Computed values

Sc4Zn3Al (R-3m), neutral Zn-on-Sc antisite (8-fold site), 32-atom cell | GGA-PBEsol | density of states within about 0.4 eV of the Fermi level: 0.745 states/eV per atom
Ta₃ZrMg₅ (Imm2) | SG4 | density of states within about 0.4 eV of the Fermi level: 0.593 states/eV per atom | energy of mixing from Mg5Zr4 and Mg5Ta4 in the I4/mmm structure: 4.023 meV/atom
Sn₂Ta₂S₇Se (P3m1), antimony on the sulfur site (Sb_{S}) (site 1 of 7), 1 out of 28 | HSEsol | density of states within about 0.4 eV of the Fermi level: 0.279 states/eV per atom
Al₃ZnTi₂ (P2/m) | vdW-DF3-opt1 | density of states within about 0.4 eV of the Fermi level: 0.513 states/eV per atom